{"formula": "MgSc3Pd2", "sg": "P4/mmm", "case": "(110) surface, 4.7 Å film", "xc": "r²SCAN", "surface energy [J/m2]": 1.21}
{"formula": "AlGa₃As₄", "sg": "P3m1", "case": "nitrogen-on-arsenic substitution (N_As) (site 6 of 8), substitution level 1/24", "xc": "PET-OMAD-S+D3(BJ) (machine-learned potential)", "substitution energy E_sub [eV]": 0.12}
{"formula": "CsK2PdF5", "sg": "P4/mbm", "case": "neutral F vacancy (6-fold site), 36-atom cell", "xc": "HSE", "calculated maximum gap around the Fermi energy [eV]": 3.277, "calculated highest occupied to lowest unoccupied eigenvalue gap [eV]": 3.277, "total magnetization of the cell [μ_B]": 1, "maximum site-projected spin moment [μ_B]": 0.665}
{"formula": "Sn₃RuSr", "sg": "I4mm", "case": "gallium-on-tin substitution (Ga_Sn) (6-fold site), substitution level 1/15", "xc": "GGA-PBEsol", "substitution energy E_sub [eV]": 0.15}
{"formula": "Ag₃SO₄F", "sg": "P-43m", "case": "sodium-on-silver substitution (Na_Ag), substitution level 1/12", "xc": "MACE-MPA-0 (machine-learned potential)", "substitution energy E_sub [eV]": -3.38}
{"formula": "Y₅SbBi₄", "sg": "I4/m", "xc": "MACE-MPA-0 (machine-learned potential)", "incompressibility [GPa]": 53}
{"formula": "BiHf₄AsP₂", "sg": "P-6m2", "xc": "GGA-PBEsol", "lowest ω_opt(Γ) (< 0 if imaginary) [cm^-1]": 76.09}
{"formula": "V₃WSeTe₇", "sg": "R3m", "case": "neutral tungsten-on-tellurium antisite (W_Te) (site 6 of 7), supercell of 36 atoms", "xc": "rVV10", "electronic density of states near the Fermi level (within about 0.4 eV) [states/eV per atom]": 0.489, "spin polarisation of the electronic states near the Fermi level [%]": -9.06, "total magnetization of the cell [μ_B]": 6.683, "maximum site-projected spin moment [μ_B]": 1.001}
{"formula": "MgZrPd2", "case": "(110) film, about 9 Å thick, with Ga for the outermost Mg", "xc": "r²SCAN", "remark": "doubtful", "electronic density of states near the Fermi level (within about 0.2 eV) [states/eV per atom]": 0.585}
{"formula": "Pd₆Y₂P₃", "sg": "P31m", "case": "neutral phosphorus-on-palladium antisite (P_Pd) (10-fold site), supercell of 33 atoms", "xc": "HSE", "electronic density of states near the Fermi level (within about 0.4 eV) [states/eV per atom]": 0.330}
{"formula": "PtZnCaGe₂", "sg": "I-4m2", "xc": "r2SCAN+SOC", "heat of formation [eV/atom]": -0.60}
{"formula": "(100)-oriented CoRh₂Mo surface", "sg": "I4/mmm", "case": "7.5 Å thin film", "xc": "r²SCAN", "electronic density of states near the Fermi level (within about 0.2 eV) [states/eV per atom]": 1.065, "spin polarisation of the electronic states near the Fermi level [%]": -3.61, "maximum site-projected spin moment [μ_B]": 2.117}
{"formula": "Mg3AuAg2", "sg": "P4/mmm", "case": "(101) surface, 9.3 Å film", "xc": "GGA-PBEsol", "work function φ [eV]": 3.72}
{"formula": "(001)-oriented Mo₄WGe₁₀ surface", "sg": "Fmmm", "case": "11.7 Å thin film", "xc": "HSEsol", "remark": "doubtful: it includes the strain energy of another functional's geometry", "surface energy [J/m2]": 2.23}
{"formula": "MgSr₃C₈", "sg": "Cm", "xc": "HSE", "cell volume per atom [Å^3/atom]": 17.7}
{"formula": "PdRh₂Sb", "sg": "I4/mmm", "case": "neutral antimony vacancy defect (Vac_Sb), pure-element reservoirs, 32-atom supercell", "xc": "r2SCAN+SOC", "remark": "doubtful: it includes the strain energy of another functional's geometry", "defect formation enthalpy ΔHf [eV]": 3.82}